{"compound": "NbS₈Se₂W₄", "space_group": "No. 8", "method": "SG4", "electronic density of states near the Fermi level (within about 0.4 eV) [states/eV per atom]": 0.254}
{"compound": "CCo₂Cr₂", "space_group": "No. 12", "method": "r²SCAN", "magnetic moment [Bohr magnetons per atom]": 0.9}
{"compound": "LuLaO2", "space_group": "R-3m", "system": "(11-20) surface, 10.1 Å film", "method": "GGA-PBEsol", "work function [eV]": 3.0}
{"compound": "Cu₂HfSSe₂", "space_group": "No. 2", "system": "V_S× defect, relative to the pure elements, supercell of 24 atoms", "method": "PET-OMat-S (machine-learned potential)", "defect formation enthalpy ΔH_f [eV]": 3.7}
{"compound": "wurtzite zinc selenide", "system": "Fe_Zn defect, with 12.5% iron", "method": "r²SCAN", "lattice parameter a [angstrom]": 4.001, "c-axis length [angstrom]": 6.576, "mean dopant-site bond length (CN = 4) [angstrom]": 2.460, "relative change in mean atomic volume [%]": 0.275}
{"compound": "AuSbSn₃(0 0 1) surface", "space_group": "No. 14", "system": "17.8 Å thick film", "method": "r²SCAN+rVV10", "work function [eV]": 4.3}
{"compound": "ZrPd14Sn", "space_group": "P4/mmm", "system": "neutral Pd vacancy (site 4 of 5), 32-atom cell, from the pure elements", "method": "HSE", "remark": "doubtful: it includes the strain energy of another functional's geometry", "defect formation enthalpy ΔH_f [eV]": 1.2}
{"compound": "marrite (AgAsPbS₃)", "method": "HSE12", "theoretical lowest direct band-gap energy E_dir [eV]": 2.318}
{"compound": "monoclinic GaTe", "space_group": "C2/m", "system": "sheet, 2 layers", "method": "r²SCAN+D3(BJ)", "CBM effective mass [m₀]": 0.26}
{"compound": "AgMgSr₆(1 0 0) surface", "space_group": "No. 139", "system": "8.6 Å thick film", "method": "GGA-PBEsol", "work function [eV]": 2.7}
{"compound": "Co₂FeNiSe₆", "space_group": "No. 146", "system": "Zn_Co defect (site 1 of 2), 1 out of 6", "method": "PBEsol+DMFT", "largest persistent d-electron local moment in the paramagnet [μ_B]": 0.878, "largest unscreened (instantaneous) d-shell local moment [μ_B]": 1.852}
{"compound": "Fe5PtPd3Ni", "space_group": "P4mm", "method": "HSE03", "electronic density of states near the Fermi level (within about 0.2 eV) [states/eV per atom]": 0.476, "spin polarization P close to the Fermi level [%]": -56.23, "maximum atom-resolved spin moment [μ_B]": 3.472}
{"compound": "ClHNiO(11-20) surface", "space_group": "No. 186", "system": "8.3 Å thick film", "method": "r²SCAN+rVV10", "CBM depth below vacuum [eV]": 4.9}
{"compound": "Fe₂GaTi", "space_group": "No. 225", "system": "V_Ga× defect, relative to the pure elements, supercell of 32 atoms", "method": "GGA-PBEsol", "defect formation enthalpy ΔH_f [eV]": 4.4}
{"compound": "VW5N6", "space_group": "P-6m2", "system": "neutral W vacancy (site 3 of 3), 48-atom cell, from the pure elements", "method": "LDA", "remark": "doubtful: it includes the strain energy of another functional's geometry", "defect formation enthalpy ΔH_f [eV]": 0.0}
{"compound": "ordered PtS₀.₅Se₁.₅", "system": "V_Se× defect (site 6 of 6) in a sheet, relative to the pure elements, supercell of 36 atoms", "method": "WC", "remark": "doubtful: it includes the strain energy of another functional's geometry", "defect formation enthalpy ΔH_f [eV]": 2.0}